Compound, Space group, Case, Method, Remark, Result
hexagonal Mg₃La₃NiPd₂, "P-62m, no. 189", -, r2SCAN+SOC, -, density of states within about 0.2 eV of the Fermi energy 0.740 states/eV per atom
trigonal RuCoAg₂Al₆, "P3m1, no. 156", (10-10) plane strained biaxially by -1.2%, HSEsol+SOC, -, density of states within about 0.2 eV of the Fermi energy 0.270 states/eV per atom; E(ε) − E(0) 3.742 meV/atom; mean in-plane stress σ∥ (positive = tensile) -3.227 GPa
orthorhombic Zr₂TiBi, "Cmcm, no. 63", -2.25% axial strain in the [001] direction, DFT-r2SCAN, -, density of states within about 0.2 eV of the Fermi energy 1.008 states/eV per atom
PtAuAs2, P-3m1, -, DFT-HSE06, -, density of states within about 0.2 eV of the Fermi energy 0.329 states/eV per atom; average vF 7.514 10⁵ m/s
hexagonal HfB₂, -, "+3% strain along [1-100], no Poisson relaxation", r2SCAN-L, -, density of states within about 0.2 eV of the Fermi energy 0.108 states/eV per atom; E(ε) − E(0) 15.25 meV/atom; tension-positive uniaxial stress 16.39 GPa
rhombohedral GeBi₂Se₂Te₂, "R-3m, no. 166", at p = 6 GPa, DFT (LDA), doubtful, density of states within about 0.2 eV of the Fermi energy 0.374 states/eV per atom
tetragonal TaAsSe, "P4/nmm, no. 129", -, WC, -, density of states within about 0.2 eV of the Fermi energy 0.722 states/eV per atom
NiAgCo3, Cm, -, DFT-PBEsol, -, density of states within about 0.2 eV of the Fermi energy 0.863 states/eV per atom; spin polarization near the Fermi level -64.64 %; max. atomic spin moment ms 1.755 μB
orthorhombic CrRu₅, "Cmmm, no. 65", -, DFT-PBEsol, -, density of states within about 0.2 eV of the Fermi energy 1.200 states/eV per atom
tetragonal Fe₃GaTl₂, "P4/mmm, no. 123", -, DFT-PBEsol, doubtful, density of states within about 0.2 eV of the Fermi energy 0.995 states/eV per atom; spin polarization near the Fermi level -67.75 %; magneto-crystalline anisotropy energy per atom (positive values indicate an easy axis) -0.223 meV/atom; E_MCA/V (easy axis positive) -2.318 MJ/m³
monoclinic WTiTe₄, "Cm, no. 8", -, r2SCAN+rVV10, -, density of states within about 0.2 eV of the Fermi energy 0.607 states/eV per atom
monoclinic RuMo₃, "P2₁/m, no. 11", at p = 6 GPa, SCAN, -, density of states within about 0.2 eV of the Fermi energy 0.814 states/eV per atom
orthorhombic Cr₄FeIr₄, "Imm2, no. 44", -, DFT (LDA), "doubtful: the average over energy may be far from the value at the Fermi level itself, and can even change the other way", density of states within about 0.2 eV of the Fermi energy 1.226 states/eV per atom
tetragonal Mg₄PbP₂Bi₂, "P4/mmm, no. 123", -, DFT-r2SCAN, "doubtful: the average over energy may be far from the value at the Fermi level itself, and can even change the other way", density of states within about 0.2 eV of the Fermi energy 0.568 states/eV per atom
V3FeN, Cmcm, -, BEEF-vdW, -, density of states within about 0.2 eV of the Fermi energy 1.039 states/eV per atom
cubic IrSn₂, "Fm-3m, no. 225", -, DFT-r2SCAN, -, density of states within about 0.2 eV of the Fermi energy 0.414 states/eV per atom; average vF 8.017 10⁵ m/s